DFT results

According to DFT-r2SCAN, interstitial H at the (101)[010] symmetric tilt grain boundary in θ-CuAl2 (1.08 solute atoms per nm²) (remark: a lower structure of the clean boundary exists) has a min. H-Al interatomic distance, d_min of 1.66 angstrom and an expansion normal to the boundary relative to the clean boundary of 0.03 angstrom.

At the DFT-r2SCAN level, a hydrogen interstitial defect (Hᵢ) in Al₃Sc (Pm3̄m) (lowest-energy site, H coordinated by 2 Al and 2 Sc) shows a closest H-Al contact of 1.82 angstrom, a closest H-Sc contact of 2.07 angstrom and a distance from H to the nearest ideal Al lattice site of 1.69 angstrom.